With r2SCAN+rVV10, we obtain for TlCrTe2 in P-3m1, no. 164 (remark: the magnetic order is undecided) a magnetic moment per atom of 0.00 Bohr magnetons per atom.

With r2SCAN+rVV10, we obtain for NaCrBr3 in R3c, no. 161 a magnetic moment per atom of 0.80 Bohr magnetons per atom.